Calculations on tantalum tungsten molybdenum nitride (TaWMo2N4) (P-3m1) (P = 6 GPa) with DFT-r2SCAN yield a phonon-limited basal-plane resistivity at 300 K of 11.50 μΩ cm, a phonon-limited resistivity along the c axis at 300 K of 60.60 μΩ cm, an electron-phonon coupling constant λ of 0.684 and an average distance an electron travels between collisions at 300 K of 5.790 nm.
Calculations on Co3SiAl2 (P4/mmm) with HSE12 yield an electronic density of states near the Fermi level (within about 0.2 eV) of 0.248 states/eV per atom, a spin polarization near the Fermi level of -7.83 % and a largest atomic spin magnetic moment of 1.124 Bohr magnetons.
Calculations on Sr2YLuAg2Se6 (Cm) with r²SCAN+SOC (remark: doubtful: it includes the strain energy of another functional's geometry) yield an energy of mixing ΔE_mix (reference states: SrYAgSe3 and SrLuAgSe3, both in space group C2/m) of 0.065 meV/atom.
With DFT-HSE06, we obtain for Cu2In2SeSTe2 (C2) a computed min. direct gap of 0.891 eV and an orientationally averaged effective hole mass (harmonic average) of 0.275 m0.
With PET-MAD-S 1.6+D3(BJ) (machine-learned potential), we obtain for Cs2KRbS2 (P-4m2) a V/N of 40.2 Å³/atom.
With r²SCAN+D3(BJ), we obtain for 1T-SiTe2 (P-3m1) (-2% uniaxial strain along [11-20]) (remark: without LO-TO splitting) a highest-frequency Γ mode without LO–TO splitting of 327 1/cm.
Calculations on K4OI2 (I4/mmm) with MS-PBEl yield a heat of formation of -1.36 eV/atom.
With PBEsol+DMFT, we obtain for LaRu2Ga2 (I4/mmm) a largest lasting magnetic moment of any d shell in the paramagnetic regime of 0.137 Bohr magnetons, a highest instantaneous on-site magnetic moment of the d electrons of 1.479 Bohr magnetons and an effective mass enhancement of 1.161.